When the aqueous cleavage of the Ge-Si bond of GeH(OH)2-SiH3 (a cluster model of SiGe) by NH2O⁻ (3 further explicit waters, etchant at 1 mol/L, associative path) is calculated with ωB97M-V/C-PCM//B3LYP-D4 (remark: this method missed its lab check), the relative free energy of the product complex (PC) at 25 °C, with the sum of the isolated reactants set to zero is -27.5 kJ mol⁻¹. When the cleavage of the Si–Si bond in the Si cluster model SiF3-SiH2OH by aqueous OH⁻ (3 further explicit waters, etchant at 1 mol/L, associative path) is calculated with ωB97M-V/SMD//B3LYP-D4 (remark: this method missed its lab check), the relative free energy of the product complex (PC) at 25 °C, with the sum of the isolated reactants set to zero is -199.1 kJ mol⁻¹. When aqueous cleavage of the Hf-O bond in Hf(OH)3-OTi(OH)3 (cluster model of doped or mixed HfO2) by HF with H3O⁺ (3 further explicit waters, etchant at 1 mol/L, its parts already together, a path on which the metal first binds the new group) is calculated with r2SCAN-D4/SMD//B3LYP-D4 (remark: this method missed its lab check; includes the metal's uptake of water; the metal may hold too few waters; forms with a further bridge, which can be much lower, were left out), the relative free energy of the product complex (PC) at 25 °C, with the sum of the isolated reactants set to zero is -102.1 kJ mol⁻¹. We ran ωB97M-V/C-PCM//B3LYP-D4 on the aqueous cleavage of the Si-O bond of Si(OH)F2-OH by H2PO4⁻ (3 further explicit waters, etchant at 1 mol/L, associative path) (remark: this method missed its lab check) and found that its relative free energy of the product complex (PC) at 25 °C, with the sum of the isolated reactants set to zero is 2.0 kJ mol⁻¹. When the aqueous cleavage of the Si-Si bond of SiF3-SiH2CH3 (a cluster model of carbon-doped silicon) by water (3 further explicit waters, in pure water, associative path) is calculated with DLPNO-CCSD(T)/CBS//B3LYP-D4 plus ωB97M-V/SMD solvation (remark: this method missed its lab check; a structure keeps a stray imaginary mode), the relative free energy of the product complex (PC) at 25 °C, with the sum of the isolated reactants set to zero is -86.5 kJ mol⁻¹. When the aqueous cleavage of the In-O bond of [In(OH)3-OSi(OH)3]⁻ (a cluster model of a silicate of In) by H2O2 (keeping its O-O bond) (3 further explicit waters, etchant at 1 mol/L, a path on which the metal first binds the new group) is calculated with r2SCAN-D4/SMD//B3LYP-D4 (remark: this method missed its lab check; includes the metal's uptake of water; the metal may hold too few waters; forms with a further bridge, which can be much lower, were left out), the relative free energy of the product complex (PC) at 25 °C, with the sum of the isolated reactants set to zero is -15.0 kJ mol⁻¹. When Ge–Ge bond cleavage by water in the Ge cluster model GeF3-GeH3 in the aqueous phase (3 further explicit waters, in pure water, associative path) is calculated with PBE0-D3(BJ)/SMD//B3LYP-D4 (remark: this method missed its lab check), the relative free energy of the product complex (PC) at 25 °C, with the sum of the isolated reactants set to zero is 38.7 kJ mol⁻¹. We ran ωB97M-V/C-PCM//B3LYP-D4 on hydrolysis of Si-O in Si(OH)3-OH by water with NH3 assisting, in aqueous solution (3 further explicit waters, etchant at 1 mol/L, associative path) (remark: this method missed its lab check) and found that its relative free energy of the product complex (PC) at 25 °C, with the sum of the isolated reactants set to zero is 30.2 kJ mol⁻¹. We ran ωB97M-V/SMD//B3LYP-D4 on the cleavage of the W–O bond by HF in water for the WO2(OH)-OWO2OH cluster model of WO3 (3 further explicit waters, etchant at 1 mol/L, a path on which the metal first binds the new group) (remark: this method missed its lab check; includes the metal's uptake of water; the metal may hold too few waters; forms with a further bridge, which can be much lower, were left out) and found that its relative free energy of the product complex (PC) at 25 °C, with the sum of the isolated reactants set to zero is -34.1 kJ mol⁻¹. When the aqueous cleavage of the Si-O bond of Si(OH)2F-OSiH3 (a cluster model of SiO2) by HF (6 further explicit waters, etchant at 1 mol/L, associative path) is calculated with ωB97M-V/SMD//B3LYP-D4 (remark: this method missed its lab check), the relative free energy of the product complex (PC) at 25 °C, with the sum of the isolated reactants set to zero is 17.9 kJ mol⁻¹. When the aqueous cleavage of the In-O bond of In(OH)2(H2O)-OGa(OH)2(H2O) (a cluster model of an oxide of In, Ga, Zn or Sn, such as IGZO or ITO) by H2O2 (keeping its O-O bond) (3 further explicit waters, etchant at 1 mol/L, a path on which the metal first binds the new group) is calculated with PBE0-D3(BJ)/SMD//B3LYP-D4 (remark: this method missed its lab check; includes the metal's uptake of water; the metal may hold too few waters; forms with a further bridge, which can be much lower, were left out), the relative free energy of the product complex (PC) at 25 °C, with the sum of the isolated reactants set to zero is -20.4 kJ mol⁻¹. When the aqueous cleavage of the Si-Ge bond of Si(GeH3)(OH)2-GeH3 (a cluster model of SiGe) by HF (6 further explicit waters, etchant at 1 mol/L, associative path) is calculated with r2SCAN-D4/SMD//B3LYP-D4 (remark: this method missed its lab check), the relative free energy of the product complex (PC) at 25 °C, with the sum of the isolated reactants set to zero is -91.7 kJ mol⁻¹. We ran r2SCAN-D4/SMD//B3LYP-D4 on cleavage of the boron–nitrogen bond of B(NH2)2-NHB(NH2)2, a cluster model of BN, by water in aqueous solution (3 further explicit waters, in pure water, associative path) (remark: this method missed its lab check) and found that its relative free energy of the product complex (PC) at 25 °C, with the sum of the isolated reactants set to zero is -22.2 kJ mol⁻¹. When the aqueous cleavage of the Si-O bond of Si(OSi(OH)3)2F-OSi(OH)3 (a cluster model of SiO2) by water (helped by H3PO4) (3 further explicit waters, etchant at 1 mol/L, associative path) is calculated with PBE0-D3(BJ)/SMD//B3LYP-D4 (remark: this method missed its lab check), the relative free energy of the product complex (PC) at 25 °C, with the sum of the isolated reactants set to zero is 30.2 kJ mol⁻¹. When HF attack on the phosphosilicate glass (PSG) model cluster SiF3-OPO(OH)2 in water with rupture of the Si–O bond (3 further explicit waters, etchant at 1 mol/L, associative path) is calculated with PBE0-D3(BJ)/SMD//B3LYP-D4 (remark: this method missed its lab check), the relative free energy of the product complex (PC) at 25 °C, with the sum of the isolated reactants set to zero is -43.6 kJ mol⁻¹. When NH4⁺-assisted cleavage by F⁻ of the Si–Ge bond in a SiH(OH)2-GeH3 cluster representing SiGe in water (3 further explicit waters, etchant at 1 mol/L, its parts already together, associative path) is calculated with ωB97M-V/C-PCM//B3LYP-D4 (remark: this method missed its lab check), the relative free energy of the product complex (PC) at 25 °C, with the sum of the isolated reactants set to zero is -77.1 kJ mol⁻¹.